Calculated properties

a Si dangling bond (backed by three C) near the interface of SiO2 on 4H-SiC(1-100), 0.2 Å into the 4H-SiC from interface 1, total charge 0, reaction: Si• + H2 → Si-H + H by HSE06 (remark: one path at one site in one model; a doubtful saddle; no saddle lies above both ends; this method missed its lab check) → forward activation energy 0.96 eV
unsaturated Si bond with three Si back-bonds near the SiO2/Si0.75Ge0.25(001) interface, Si0.75Ge0.25 being strained to Si, 0.8 Å into the Si0.75Ge0.25 from interface 2, total charge 0, reaction: Si-F + H2O → Si-OH + HF by r2SCAN (remark: one path at one site in one model; may include a change elsewhere in the stack; not checked against measurements) → forward activation energy 0.70 eV, activation energy for the reverse reaction, E_a,r 0.38 eV, energy difference between final and initial states, E_f − E_i 0.32 eV
trivalent Si center back-bonded to two Si atoms and one O atom near the Si(001)/HfSiO4 interface, 0.6 Å into the Si from interface 2, the lower (001) face of Si against HfSiO4, total charge 0, reaction: Si• + HF → Si-F + H by LC-ωPBE (remark: one path at one site in one model; the released atom ends up bonded, not free; an end point may not be fully relaxed; more than one step, with one saddle converged; the path dips below its start; not checked against measurements) → forward activation energy 1.59 eV
SiO2/Si(110), Si dangling bond (backed by three Si, a centre of the Pb family) near the interface, 0.9 Å into the Si from interface 1, total charge 0, reaction: Si• + H2 → Si-H + H by HISS (remark: one path at one site in one model; the released atom ends up bonded, not free; the same calculation in HSE06 missed its lab check) → forward activation energy 0.94 eV, activation energy for the reverse reaction, E_a,r 0.82 eV, energy difference between final and initial states, E_f − E_i 0.12 eV
a regular Zn-O bond near the interface of amorphous SiO2 on amorphous InGaZnO4 (model 2), 0.1 Å into the amorphous SiO2 from interface 1, total charge 0, reaction: Zn-O + HF → Zn-F + H-O by HSE06 (remark: one path at one site in one model; an end point may not be fully relaxed; may include a change elsewhere in the stack; not checked against measurements) → forward activation energy 0.56 eV, activation energy for the reverse reaction, E_a,r 0.99 eV, energy difference between final and initial states, E_f − E_i -0.43 eV